With DFT-r2SCAN, we obtain for a tau-B$_{6}$Co$_{21}$Nb$_{2}$(110) slab a surface energy per unit area of 2.85 J/m².

With r2SCAN0, we obtain for alpha′H-Ca$_{2}$O$_{4}$Si a formation energy from the elements of -3.33 eV atom⁻¹. Experimentally, Ca2O4Si (Pnma) has a formation enthalpy of -2253 kJ/mol (γ, 298 K).

With DFT-HSE06, we obtain for tetragonal HgLi$_{2}$Se$_{4}$Si (space group I$\bar{4}$2m) a net magnetic moment μ of 0.00 Bohr magnetons per atom.

Calculations on orthorhombic BNi$_{2}$Pt (space group Cmcm) with DFT-r2SCAN yield a calculated energy band gap of 0.00 eV.